Simulation summary

orthorhombic perovskite O$_3$ScY, -2% uniaxial strain along [001] / PBEsol / median energy of optical transitions 8.202 eV / E$_{strained}$ − E$_{unstrained}$ 3.439 meV per atom / uniaxial stress (tension positive) -4.263 GPa
AgGaOS (#1), P1 order with 60% unlike pairs / B1WC (remark: doubtful: a label or description may not fit the structure that was computed) / median energy of optical transitions 7.225 eV
BiCs$_6$SbSe$_6$ (#160) / TASK / median energy of optical transitions 7.178 eV
CuC2N3 (Cmcm), +3.6% shear strain between [001] and [100] / r²SCAN / median energy of optical transitions 5.548 eV
Ag$_6$O$_7$Si$_2$ (#13) / GW (G₀W₀@PBEsol) (remark: doubtful: the cell may not be fully relaxed) / median energy of optical transitions 6.810 eV
ScB3N4 (Amm2), Imm2 order / SCAN / median energy of optical transitions 6.206 eV
GeO$_3$Ti (#221) / TM / median energy of optical transitions 4.455 eV
AsO$_{16}$P$_2$SbSc$_4$ (#71), -1.2% uniaxial strain along [010] / PBEsol / median energy of optical transitions 8.325 eV / E$_{strained}$ − E$_{unstrained}$ 1.841 meV per atom / uniaxial stress (tension positive) -4.317 GPa
Y2SiO5 (Pnma) / r²SCAN / median energy of optical transitions 10.51 eV
O$_6$Sr$_2$TiZr (#123), on the lattice of Ba2ZrTiO6 / r²SCAN / median energy of optical transitions 7.209 eV
Ag$_2$HgS$_4$Si (#31), -3% biaxial strain in the (001) plane / r²SCAN / median energy of optical transitions 5.565 eV / E$_{strained}$ − E$_{unstrained}$ 10.37 meV per atom / mean in-plane stress (negative in compression) -2.366 GPa
GaAlTe3 (Cmc21) / rev-vdW-DF2 / median energy of optical transitions 3.291 eV / hole eff. mass (directional harmonic avg.) 0.496 m₀